Calculated properties

Q: What does GGA-PBEsol give for dizirconium carbide [C2/m, #12]?
A: The density of states within about 0.4 eV of the Fermi level is 0.565 states/eV per atom and the highest zone-centre vibration of the computed cell is 585.4 cm⁻¹.

Task: estimate the r²SCAN+SOC result for zeta′-Au5Sn.
Answer: density of states within about 0.4 eV of the Fermi level 0.269 states/eV per atom

Task: estimate the LDA result for Cu10InSn [C2/m, #12] (biaxially strained by -2.4% in the (010) plane, cell otherwise fixed) (remark: doubtful).
Answer: density of states within about 0.4 eV of the Fermi level 0.268 states/eV per atom

Task: estimate the HSE result for ZrTaPd10 [C2/m].
Answer: density of states within about 0.4 eV of the Fermi level 0.301 states/eV per atom